## Cs2PbI2Cl2 (I4/mmm)
a fit to the RPA's screening (on r2SCAN's bands) results
reciprocal screening length: 1.12 Å⁻¹

## CsRbS (P4/nmm)
a fit to the RPA's screening (on r2SCAN's bands) results
reciprocal screening length: 1.17 Å⁻¹

## CsZnAs (Cmce)
a fit to the RPA's screening (on r2SCAN's bands) results
reciprocal screening length: 1.11 Å⁻¹

## Rb3BaSbTe (P-6m2)
a fit to the RPA's screening (on r2SCAN's bands) results
reciprocal screening length: 1.11 Å⁻¹

## K2SiH2F4 (Imm2)
a fit to the RPA's screening (on r2SCAN's bands) results
reciprocal screening length: 1.43 Å⁻¹

## CsInSBr2 (Cmce)
a fit to the RPA's screening (on r2SCAN's bands) results
reciprocal screening length: 1.18 Å⁻¹

## Li6Mg5In4Cl20 (I4/mmm)
a fit to the RPA's screening (on r2SCAN's bands) results
reciprocal screening length: 1.24 Å⁻¹

## Sr3PbS4 (I4/mmm)
a fit to the RPA's screening (on r2SCAN's bands) results
reciprocal screening length: 1.21 Å⁻¹

## NaAcPo2 (R-3m)
a fit to the RPA's screening (on r2SCAN's bands) results
reciprocal screening length: 1.11 Å⁻¹

## Ge2P2Se6 (R-3)
a fit to the RPA's screening (on r2SCAN's bands) results
reciprocal screening length: 1.20 Å⁻¹

## RbNaTe (P4/nmm)
a fit to the RPA's screening (on r2SCAN's bands) results
reciprocal screening length: 1.07 Å⁻¹

## Mg3AsBr3 (Pm-3m)
a fit to the RPA's screening (on r2SCAN's bands) results
reciprocal screening length: 1.19 Å⁻¹

## Cs2Sn2O3 (Pm-3m)
a fit to the RPA's screening (on r2SCAN's bands) results
reciprocal screening length: 1.18 Å⁻¹

## silver aluminum diselenide (AgAlSe2) (P-4m2)
a fit to the RPA's screening (on r2SCAN's bands) results
reciprocal screening length: 1.21 Å⁻¹

## rubidium thiocyanate (RbSCN) (Cm)
a fit to the RPA's screening (on r2SCAN's bands) results
reciprocal screening length: 1.26 Å⁻¹

## Mg9Se8I2 (P-3m1)
a fit to the RPA's screening (on r2SCAN's bands) results
reciprocal screening length: 1.21 Å⁻¹

## SrPb2F6 (Immm)
a fit to the RPA's screening (on r2SCAN's bands) results
reciprocal screening length: 1.31 Å⁻¹

## CsAgBr2 (Cmcm)
a fit to the RPA's screening (on r2SCAN's bands) results
reciprocal screening length: 1.22 Å⁻¹

## InSn2Br5 (I4/mcm)
a fit to the RPA's screening (on r2SCAN's bands) results
reciprocal screening length: 1.17 Å⁻¹

## GaPSeS3 (P21/c)
a fit to the RPA's screening (on r2SCAN's bands) results
reciprocal screening length: 1.22 Å⁻¹

## In2IBr (Pmma)
a fit to the RPA's screening (on r2SCAN's bands) results
reciprocal screening length: 1.12 Å⁻¹

## Ge2SiO4(BO3) (P1)
a fit to the RPA's screening (on r2SCAN's bands) results
reciprocal screening length: 1.33 Å⁻¹

## Na(NH3)I (Cc)
a fit to the RPA's screening (on r2SCAN's bands) results
reciprocal screening length: 1.09 Å⁻¹

## Li5Cd2O4 (P2/c)
a fit to the RPA's screening (on r2SCAN's bands) results
reciprocal screening length: 1.28 Å⁻¹